DFT results

Within r2SCAN+rVV10, β-Si$_{3}$N$_{4}$(0001) with 6.0 OH and 6.0 NH per nm², in which F has replaced 0.7 OH per nm² (periodic surface cell, 1.50 nm² in area) (remark: from a provisional projection; the starting surface has a lower form) is found to have an average Si-N back-bond ICOHP before surface modification (bonds that stay intact, surface Si that receives 1 added F) of -8.18 eV and a mean ICOHP of the intact Si–N back bonds after modification, for surface Si bonded to 1 added F of -8.42 eV.